First-principles data

Within r2SCAN+rVV10, MnS2O6F2 (space group P-3, #147) is found to have a lattice parameter a of 5.099 Å and a unit-cell edge length c of 6.667 Å.

Within r²SCAN, Ca7ZnRu2O12 (space group R32, #155) is found to have a volume of 12.5 A^3/atom.

The (100) surface of LaIr2GeSi (space group I4mm) (8.3 Å film) was studied in PBEsol, where its workfunction equals 4.17 eV.

IrCo2NiGa4 (space group R-3m, #166) was studied in PET-OMat-S (machine-learned potential), where its second-order elastic constant C44 equals 22.96 GPa, its ν (Hill average) equals 0.423, its polycrystalline longitudinal elastic wave velocity vl equals 4.336 km/s, its aggregate shear-wave velocity VS equals 1.588 km/s and its Debye temperature derived from elastic moduli equals 229.5 K.